Relaxed structures from a DFT study of interstitial Be at the threading screw (c-type) dislocation in GaN (P63mc)

They can include metastable forms and reference structures, such as a clean host or a free molecule. Learned potentials proposed many of the starting structures, and made any amorphous part.

The defect in the dipole's cell (BeGa336N336), relaxed in r2SCAN:
673
Lattice="17.5781 -19.2567 2.5678 20.6375 19.2567 -2.5087 0 0 10.3674" pbc="T T T"
N 15.39 13.266 -1.44
N 20.15 10.533 -1.256
N 23.315 10.563 -1.298
N 24.89 13.344 -1.288
N 18.564 13.281 -1.224
N 21.725 13.318 -1.172
N 20.119 16.074 -0.972
N 23.287 16.098 -0.997
Ga 13.753 8.676 -0.94
Ga 26.501 8.772 -0.854
Ga 15.351 11.423 -0.835
Ga 15.349 5.934 -0.671
Ga 16.946 8.682 -0.701
Ga 23.327 8.729 -0.656
Ga 24.915 11.495 -0.721
Ga 24.919 5.994 -0.649
Ga 20.141 8.702 -0.604
Ga 18.544 11.433 -0.643
Ga 21.73 11.465 -0.603
Ga 16.949 14.169 -0.626
Ga 18.548 5.95 -0.515
Ga 21.739 5.969 -0.506
Ga 20.127 14.202 -0.482
Ga 23.315 14.228 -0.513
Ga 16.961 3.204 -0.332
Ga 20.156 3.216 -0.278
Ga 23.339 3.236 -0.334
Ga 18.515 16.942 -0.281
N 4.237 3.234 -0.248
Ga 21.697 16.964 -0.238
Ga 12.197 0.462 0.019
Ga 15.391 0.466 -0.009
Ga 18.58 0.467 0.003
Ga 21.757 0.477 0.01
Ga 24.913 0.505 -0.019
N 7.486 3.22 0.058
N 9.257 0.388 0.235
Ga 2.621 2.285 0.236
N 32.872 3.278 0.176
Ga 23.392 -2.27 0.366
Ga 5.817 2.282 0.355
Ga 34.48 2.259 0.437
Ga 13.83 -2.274 0.488
N 9.047 5.93 0.493
Ga 26.569 -2.257 0.573
N 31.245 5.996 0.564
N 10.616 8.673 0.675
Ga 24.982 -5.034 0.757
N 8.944 -3.128 0.785
Ga 31.284 2.341 0.798
N 10.735 3.2 0.801
N 29.602 3.26 0.805
N 29.659 8.755 0.783
N 7.426 -5.901 0.934
Ga 12.247 -5.003 0.924
Ga 10.633 -2.232 0.945
Ga 9.044 2.378 0.869
Ga 7.387 5.02 0.87
Ga 32.899 5.08 0.96
N 12.221 5.923 0.958
N 28.066 5.995 1.004
N 13.794 8.665 1.015
Ga 28.147 -5.05 1.136
N 31.4 -3.21 1.058
Ga 8.981 7.758 1.137
N 26.482 8.75 1.1
N 15.396 11.396 1.117
Ga 10.652 -7.739 1.171
N 24.897 11.506 1.233
N 5.807 -3.152 1.318
N 15.377 5.899 1.285
N 24.914 5.954 1.306
N 16.971 8.659 1.252
N 20.149 8.683 1.349
N 23.319 8.717 1.298
N 18.569 11.419 1.31
N 17.009 14.132 1.324
Ga 29.742 -7.819 1.41
Ga 9.061 -4.965 1.377
N 34.556 -3.219 1.439
Ga 29.725 -2.289 1.422
N 13.803 3.123 1.43
N 26.526 3.165 1.382
Ga 10.581 5.009 1.382
Ga 29.716 5.08 1.435
N 18.561 5.915 1.439
N 21.742 5.935 1.449
N 21.73 11.472 1.351
N 23.307 14.256 1.441
Ga 7.472 -7.743 1.521
Ga 12.163 7.764 1.518
N 20.143 14.222 1.472
Ga 31.333 -5.072 1.626
N 16.981 3.153 1.625
N 23.351 3.175 1.623
Ga 28.112 7.837 1.598
Ga 13.758 10.503 1.614
N 7.156 -0.364 1.666
N 28.269 0.35 1.663
N 20.167 3.168 1.678
Ga 26.52 10.585 1.739
N 18.55 16.977 1.678
N 21.711 17.002 1.716
Ga 5.87 -5.017 1.792
N 1.013 -0.409 1.846
N 4.154 -0.386 1.805
N 32.899 -0.43 1.803
Ga 15.351 7.76 1.821
Ga 15.375 13.212 1.788
Ga 7.392 -2.244 1.893
N 36.068 -0.422 1.886
N 15.419 0.389 1.947
N 24.987 0.405 1.944
Ga 28.169 2.291 1.903
Ga 13.754 5.013 1.857
Ga 26.538 5.053 1.859
Ga 24.935 7.812 1.871
Ga 16.958 10.497 1.866
Ga 23.337 10.558 1.932
Ga 24.926 13.327 1.941
Ga 32.934 -2.363 2.04
N 29.551 -0.353 1.965
N 12.252 0.283 1.975
N 18.598 0.413 1.958
N 21.787 0.419 1.967
Ga 12.23 2.213 2.049
Ga 18.553 7.772 1.987
Ga 21.748 7.791 2.005
Ga 20.153 10.52 1.977
Ga 18.569 13.232 2.011
Ga 16.957 5.028 2.089
Ga 23.35 5.052 2.098
Ga 21.738 13.295 2.058
Ga 4.241 -2.274 2.187
N 2.606 2.351 2.192
Ga 20.156 5.04 2.162
Ga 23.317 16.06 2.231
N 15.394 -16.022 2.333
N 18.6 -16.023 2.26
N 17.023 -2.336 2.28
N 20.215 -2.328 2.257
N 23.414 -2.332 2.325
Ga 8.801 0.344 2.312
Ga 15.387 2.282 2.312
Ga 24.962 2.306 2.292
N 5.795 2.38 2.304
Ga 20.132 16.031 2.256
N 13.841 -2.358 2.44
Ga 18.575 2.294 2.394
Ga 21.767 2.302 2.397
N 34.438 2.344 2.4
N 16.999 -13.284 2.529
N 20.205 -13.289 2.519
N 18.62 -5.067 2.487
N 21.813 -5.069 2.524
N 18.609 -10.546 2.619
N 17.019 -7.801 2.644
N 20.214 -7.809 2.618
N 15.425 -5.071 2.595
N 26.636 -2.379 2.55
Ga 34.488 0.436 2.639
Ga 2.589 0.461 2.588
Ga 5.707 0.475 2.586
N 13.81 -13.251 2.718
N 23.417 -13.304 2.69
N 21.811 -10.556 2.683
N 15.415 -10.529 2.716
N 23.409 -7.817 2.743
N 25.002 -5.076 2.713
Ga 17.013 -0.453 2.699
Ga 26.574 -0.463 2.717
Ga 20.193 -0.448 2.699
Ga 23.381 -0.441 2.721
Ga 31.358 0.407 2.651
Ga 37.645 0.448 2.657
Ga 17.009 -16.977 2.811
N 13.82 -7.798 2.82
Ga 13.849 -0.457 2.755
N 8.959 2.269 2.828
N 31.252 2.304 2.808
N 7.415 5.051 2.823
N 25.008 -10.578 2.904
N 12.236 -5.079 2.876
N 10.679 -2.417 2.905
N 32.845 5.082 2.905
N 12.209 -10.51 2.958
N 26.588 -7.849 3.008
Ga 18.623 -3.198 2.978
Ga 21.805 -3.196 3.005
Ga 4.191 3.208 2.98
Ga 18.602 -14.223 3.075
N 10.613 -7.751 3.128
N 28.17 -5.164 3.087
Ga 15.449 -3.202 3.074
Ga 10.716 -0.53 3.109
N 9.026 7.749 3.095
Ga 15.421 -14.221 3.168
Ga 21.785 -14.228 3.151
Ga 20.198 -11.47 3.247
Ga 17.034 -5.95 3.214
Ga 20.211 -5.954 3.18
Ga 24.99 -3.191 3.161
Ga 17.019 -11.465 3.261
Ga 18.616 -8.71 3.266
Ga 21.794 -8.717 3.32
Ga 23.384 -5.959 3.295
N 9.01 -4.978 3.338
N 29.852 -2.671 3.332
Ga 7.369 3.172 3.271
Ga 32.856 3.196 3.339
N 10.625 4.959 3.343
Ga 23.376 -11.484 3.399
Ga 13.841 -11.434 3.436
Ga 15.439 -8.699 3.366
N 29.783 -7.846 3.365
Ga 13.858 -5.957 3.402
Ga 12.304 -3.229 3.375
N 29.656 5.026 3.386
Ga 24.962 -8.743 3.523
N 7.432 -7.738 3.478
N 12.204 7.732 3.476
N 28.074 7.812 3.549
Ga 12.244 -8.677 3.605
Ga 26.531 -6.01 3.574
N 31.414 -5.154 3.572
Ga 28.128 -3.346 3.633
N 13.793 10.499 3.57
Ga 10.656 -11.431 3.741
Ga 10.656 -5.914 3.747
N 5.841 -4.971 3.749
Ga 8.976 5.91 3.719
N 26.489 10.578 3.692
N 15.386 13.263 3.741
Ga 28.145 -8.746 3.841
N 13.8 4.973 3.814
N 26.481 5.035 3.812
Ga 31.294 5.974 3.796
N 15.382 7.744 3.776
N 24.905 7.8 3.825
N 16.974 10.509 3.819
Ga 9.064 -8.669 3.935
N 7.424 -2.165 3.852
Ga 29.589 -0.904 3.925
N 28.023 2.249 3.863
N 18.563 7.763 3.939
Ga 10.571 8.675 3.904
N 20.151 10.532 3.93
N 23.318 10.559 3.885
N 24.893 13.336 3.896
Ga 29.743 -6.016 3.982
Ga 9.077 -3.152 3.99
N 33.063 -2.486 3.96
N 12.242 2.172 3.993
Ga 10.561 3.128 3.995
Ga 29.699 3.191 4.036
N 16.975 5 4.043
N 21.737 7.783 3.957
Ga 29.703 8.744 4.011
N 18.56 13.28 3.965
N 21.724 13.318 4.012
N 4.248 -2.228 4.142
N 20.153 5.017 4.114
N 23.322 5.032 4.05
Ga 7.476 -5.914 4.162
N 24.902 2.275 4.244
Ga 12.155 5.914 4.186
Ga 28.111 5.985 4.216
Ga 13.752 8.674 4.244
N 20.109 16.078 4.211
N 23.283 16.096 4.187
Ga 31.375 -3.354 4.295
N 15.389 2.242 4.266
N 18.571 2.26 4.348
Ga 26.519 8.743 4.325
Ga 15.349 11.422 4.348
N 31.322 -0.256 4.443
N 21.745 2.27 4.35
Ga 5.89 -3.167 4.544
N 2.633 0.502 4.541
N 5.838 0.535 4.519
Ga 15.349 5.933 4.513
Ga 24.934 5.983 4.534
Ga 16.947 8.681 4.482
Ga 23.334 8.724 4.527
Ga 18.543 11.432 4.545
Ga 24.922 11.485 4.462
N 34.499 0.479 4.587
N 37.665 0.492 4.613
Ga 26.532 3.245 4.608
Ga 20.143 8.701 4.581
Ga 21.732 11.464 4.581
Ga 16.941 14.163 4.571
Ga 34.583 -3.354 4.69
N 13.779 -0.505 4.71
N 16.984 -0.49 4.654
N 20.167 -0.485 4.653
N 23.321 -0.486 4.674
N 26.391 -0.506 4.673
Ga 13.746 3.19 4.652
Ga 18.55 5.949 4.668
Ga 21.744 5.968 4.678
Ga 20.124 14.204 4.701
Ga 23.315 14.225 4.67
N 16.991 -16.916 4.771
Ga 23.344 3.235 4.848
N 18.605 -3.225 4.933
Ga 33.086 -0.775 4.87
Ga 7.498 -0.4 4.905
Ga 28.019 0.479 4.856
N 4.234 3.236 4.937
Ga 16.962 3.204 4.851
Ga 20.157 3.217 4.906
Ga 18.498 16.948 4.898
Ga 21.69 16.964 4.947
N 18.596 -14.176 5.03
N 15.397 -3.224 5.03
N 21.807 -3.229 4.961
Ga 4.246 -0.447 5.04
N 15.399 -14.181 5.124
N 21.792 -14.172 5.104
N 20.213 -5.967 5.135
N 25.01 -3.238 5.121
Ga 1.046 -0.463 5.076
Ga 36.085 -0.48 5.125
N 10.46 -0.402 5.09
N 17.003 -11.439 5.215
N 20.203 -11.442 5.2
N 18.609 -8.702 5.219
N 17.009 -5.959 5.167
Ga 12.196 0.461 5.203
Ga 15.39 0.465 5.175
Ga 18.576 0.467 5.187
Ga 21.748 0.478 5.195
Ga 24.891 0.504 5.169
N 7.486 3.222 5.242
N 15.407 -8.69 5.319
N 21.811 -8.713 5.273
N 23.415 -5.978 5.252
N 12.167 -3.194 5.338
N 32.788 3.33 5.318
N 23.403 -11.462 5.353
N 13.805 -11.426 5.388
N 13.799 -5.948 5.358
N 9.256 0.388 5.419
Ga 2.616 2.286 5.419
Ga 18.589 -16.053 5.489
N 25.006 -8.741 5.479
N 26.601 -5.999 5.533
Ga 17.014 -2.281 5.51
Ga 20.202 -2.28 5.485
Ga 5.816 2.283 5.539
Ga 15.406 -16.064 5.571
N 12.201 -8.68 5.56
N 28.209 -3.245 5.598
Ga 23.386 -2.272 5.551
Ga 34.399 2.284 5.613
Ga 20.188 -13.299 5.748
N 10.61 -11.441 5.698
N 10.591 -5.916 5.706
Ga 18.617 -5.031 5.717
Ga 13.828 -2.276 5.672
N 9.048 5.934 5.678
Ga 17.009 -13.299 5.758
Ga 18.608 -10.542 5.85
N 28.193 -8.756 5.799
Ga 20.206 -7.789 5.848
Ga 15.432 -5.027 5.826
Ga 21.801 -5.035 5.754
Ga 26.557 -2.26 5.756
N 31.228 6.027 5.753
Ga 13.839 -13.283 5.938
Ga 23.37 -13.313 5.917
Ga 21.79 -10.55 5.913
Ga 15.43 -10.53 5.944
N 9.021 -8.678 5.89
Ga 17.025 -7.781 5.875
N 29.783 -5.997 5.94
Ga 24.976 -5.037 5.943
N 10.619 8.683 5.86
Ga 23.388 -7.799 5.973
N 8.943 -3.133 5.969
N 10.735 3.202 5.985
N 29.553 3.338 5.988
N 29.65 8.767 5.967
Ga 24.973 -10.573 6.134
Ga 13.838 -7.772 6.051
N 7.427 -5.91 6.117
Ga 12.245 -5.008 6.108
Ga 10.632 -2.234 6.129
Ga 9.044 2.38 6.054
Ga 7.388 5.022 6.054
Ga 32.901 5.125 6.117
N 12.222 5.927 6.142
Ga 12.242 -10.52 6.184
Ga 26.56 -7.817 6.241
N 31.354 -3.222 6.233
Ga 31.148 0.317 6.249
N 28.024 6.034 6.163
N 13.794 8.674 6.199
Ga 28.135 -5.059 6.327
Ga 8.983 7.763 6.321
N 26.468 8.765 6.278
N 15.394 11.417 6.301
Ga 10.651 -7.748 6.354
Ga 31.273 2.605 6.363
N 16.969 8.667 6.436
N 24.89 11.512 6.415
N 5.806 -3.155 6.502
N 15.376 5.903 6.469
N 24.904 5.961 6.489
N 20.143 8.693 6.533
N 23.313 8.722 6.481
N 18.557 11.444 6.496
N 21.725 11.477 6.534
N 16.979 14.201 6.521
Ga 29.738 -7.825 6.594
Ga 9.06 -4.969 6.561
N 34.528 -3.23 6.647
Ga 29.677 -2.345 6.645
N 13.803 3.126 6.614
N 26.51 3.182 6.564
Ga 10.581 5.012 6.565
Ga 29.667 5.151 6.608
N 18.559 5.919 6.623
N 21.737 5.94 6.632
N 23.302 14.258 6.624
Ga 7.475 -7.753 6.705
Ga 12.164 7.769 6.702
N 20.137 14.23 6.654
Ga 31.327 -5.081 6.797
N 32.889 -0.504 6.835
N 7.154 -0.365 6.849
N 28.213 0.368 6.812
N 16.98 3.155 6.808
N 23.345 3.18 6.805
Ga 28.094 7.86 6.777
Ga 13.759 10.514 6.798
N 18.55 16.991 6.85
N 20.165 3.171 6.861
Ga 26.513 10.594 6.921
N 21.706 17.003 6.9
Ga 5.87 -5.021 6.976
N 1 -0.407 7.031
N 4.149 -0.387 6.989
Ga 13.754 5.016 7.04
Ga 26.529 5.068 7.046
Ga 15.35 7.765 7.005
Ga 15.37 13.234 6.977
Ga 7.39 -2.246 7.077
N 29.478 -0.38 7.062
N 36.025 -0.405 7.082
N 15.419 0.39 7.13
N 18.598 0.414 7.143
N 24.984 0.415 7.132
Ga 28.158 2.321 7.087
Ga 24.928 7.819 7.054
Ga 16.954 10.508 7.05
Ga 23.332 10.562 7.115
Ga 24.921 13.331 7.124
Ga 32.891 -2.352 7.25
N 12.251 0.285 7.159
N 21.785 0.421 7.152
Ga 12.23 2.215 7.232
Ga 18.549 7.777 7.17
Ga 21.742 7.797 7.188
Ga 20.144 10.533 7.16
Ga 18.547 13.268 7.193
Ga 21.73 13.299 7.241
Ga 16.956 5.031 7.272
Ga 20.153 5.042 7.345
Ga 23.343 5.056 7.281
N 18.59 -16.025 7.446
Ga 4.238 -2.276 7.37
N 20.218 -2.327 7.441
N 2.601 2.351 7.375
Ga 20.121 16.036 7.438
Ga 23.313 16.061 7.414
N 15.362 -16.03 7.533
N 17.024 -2.335 7.464
N 23.421 -2.327 7.51
Ga 8.799 0.343 7.495
Ga 15.386 2.283 7.496
Ga 24.956 2.315 7.475
N 5.793 2.379 7.488
N 13.841 -2.357 7.623
Ga 18.574 2.295 7.577
Ga 21.765 2.304 7.58
N 34.375 2.363 7.586
N 16.996 -13.285 7.713
N 20.204 -13.288 7.703
N 18.622 -5.066 7.671
N 21.818 -5.067 7.708
N 26.656 -2.348 7.737
N 18.609 -10.546 7.803
N 17.021 -7.799 7.827
N 20.216 -7.808 7.801
N 15.426 -5.07 7.779
Ga 34.382 0.42 7.815
Ga 37.621 0.448 7.843
Ga 2.581 0.46 7.772
Ga 5.704 0.473 7.77
N 23.418 -13.3 7.874
N 13.815 -13.232 7.891
N 21.813 -10.553 7.868
N 15.418 -10.523 7.896
N 23.415 -7.811 7.928
N 25.014 -5.063 7.898
Ga 13.849 -0.456 7.938
Ga 17.013 -0.452 7.883
Ga 20.193 -0.447 7.883
Ga 23.382 -0.437 7.905
Ga 26.58 -0.439 7.907
Ga 16.993 -16.976 7.997
N 13.82 -7.795 8.003
N 8.959 2.269 8.011
N 7.416 5.052 8.007
N 25.013 -10.567 8.09
N 12.207 -10.502 8.14
N 12.236 -5.077 8.06
N 10.679 -2.415 8.089
N 32.88 5.211 8.074
N 26.602 -7.819 8.196
Ga 18.625 -3.197 8.162
Ga 21.811 -3.194 8.188
Ga 4.189 3.207 8.163
Ga 18.6 -14.223 8.258
Ga 21.785 -14.226 8.335
N 10.611 -7.747 8.31
N 28.206 -5.077 8.286
Ga 15.45 -3.201 8.257
Ga 25.01 -3.178 8.342
Ga 10.715 -0.529 8.291
N 31.17 2.858 8.291
N 9.028 7.751 8.278
Ga 15.413 -14.218 8.351
Ga 17.018 -11.464 8.444
Ga 20.2 -11.469 8.431
Ga 18.618 -8.709 8.45
Ga 20.214 -5.952 8.364
Ga 17.036 -5.948 8.396
Ga 15.441 -8.694 8.548
Ga 21.798 -8.713 8.503
Ga 23.395 -5.952 8.479
N 9.008 -4.976 8.521
Be 31.363 1.361 8.52
Ga 7.369 3.172 8.454
N 10.626 4.96 8.527
Ga 23.38 -11.478 8.583
Ga 13.844 -11.419 8.615
N 29.787 -7.824 8.55
Ga 13.859 -5.954 8.585
Ga 12.304 -3.227 8.558
N 29.94 -2.472 8.6
Ga 32.955 3.392 8.61
N 29.579 5.207 8.561
Ga 24.974 -8.727 8.706
N 7.428 -7.732 8.661
N 12.205 7.734 8.659
N 28.047 7.873 8.732
Ga 12.244 -8.67 8.787
Ga 26.561 -5.969 8.757
N 31.421 -5.108 8.751
Ga 28.203 -3.239 8.848
N 13.795 10.502 8.753
Ga 10.652 -11.407 8.929
Ga 10.656 -5.91 8.93
N 5.838 -4.969 8.933
Ga 8.976 5.911 8.902
N 26.479 10.6 8.875
Ga 28.151 -8.734 9.026
N 7.423 -2.164 9.035
N 28.014 2.305 9.031
N 13.799 4.974 8.997
N 26.468 5.061 9.003
Ga 31.284 6.022 8.972
N 15.382 7.745 8.96
N 24.897 7.812 9.009
N 16.975 10.51 9.003
Ga 9.06 -8.659 9.119
Ga 29.829 -0.604 9.054
N 18.562 7.763 9.122
N 21.734 7.784 9.14
Ga 10.572 8.678 9.087
Ga 29.755 -5.99 9.167
Ga 9.076 -3.151 9.173
N 32.993 -2.263 9.208
N 12.242 2.174 9.176
Ga 10.562 3.128 9.178
Ga 29.571 3.42 9.25
N 16.974 5.001 9.226
N 23.315 5.034 9.234
Ga 29.696 8.767 9.194
Ga 7.473 -5.909 9.345
N 4.246 -2.229 9.325
N 20.15 5.017 9.298
N 15.389 2.243 9.449
N 24.895 2.281 9.428
Ga 12.155 5.916 9.369
Ga 28.066 6.068 9.417
Ga 31.401 -3.319 9.498
N 18.57 2.26 9.531
N 21.744 2.27 9.534
Ga 5.888 -3.166 9.727
N 2.632 0.501 9.724
N 5.838 0.534 9.702
N 16.986 -0.489 9.838
N 20.173 -0.483 9.837
N 31.347 0.527 9.811
N 34.487 0.489 9.79
N 37.662 0.493 9.796
Ga 13.746 3.191 9.836
Ga 26.517 3.256 9.788
Ga 34.528 -3.245 9.86
N 13.78 -0.503 9.894
N 23.337 -0.482 9.858
N 26.442 -0.483 9.869
N 16.98 -16.915 9.953
N 18.608 -3.222 10.116
N 21.812 -3.226 10.144
Ga 7.498 -0.4 10.088
Ga 28.088 0.484 10.061
N 18.596 -14.176 10.213
N 15.399 -3.221 10.213
Ga 32.885 -0.496 10.195
Ga 4.245 -0.447 10.222
N 15.397 -14.174 10.307
N 21.792 -14.172 10.288
N 20.216 -5.965 10.318
N 25.021 -3.23 10.303
Ga 1.042 -0.462 10.257
Ga 36.07 -0.481 10.289
N 10.461 -0.4 10.272
N 17.006 -11.436 10.398
N 20.205 -11.442 10.384
N 18.612 -8.7 10.403
N 17.013 -5.953 10.35
N 23.42 -5.974 10.435
N 23.405 -11.46 10.536
N 15.415 -8.675 10.501
N 21.814 -8.712 10.457
N 13.801 -5.941 10.54
N 12.168 -3.191 10.521
N 13.822 -11.381 10.569
Ga 15.394 -16.066 10.74
Ga 18.584 -16.054 10.672
N 12.204 -8.663 10.743
N 25.011 -8.737 10.661
N 26.613 -5.986 10.712
Ga 17.016 -2.279 10.693
Ga 20.205 -2.279 10.668
N 28.243 -3.213 10.793
Ga 17.013 -13.299 10.941
Ga 20.189 -13.3 10.932
N 10.61 -11.396 10.884
N 10.591 -5.908 10.889
Ga 18.62 -5.028 10.901
Ga 21.804 -5.033 10.937
Ga 18.611 -10.541 11.033
N 28.197 -8.75 10.983
Ga 20.209 -7.787 11.032
Ga 15.434 -5.024 11.01
Ga 23.37 -13.312 11.1
Ga 13.873 -13.221 11.13
Ga 15.444 -10.509 11.13
Ga 21.792 -10.55 11.097
N 9.018 -8.659 11.074
Ga 17.031 -7.773 11.059
N 29.797 -5.985 11.123
Ga 13.842 -7.764 11.234
Ga 23.391 -7.797 11.156
Ga 24.975 -10.571 11.317
Ga 12.248 -10.498 11.37
Ga 26.564 -7.812 11.421
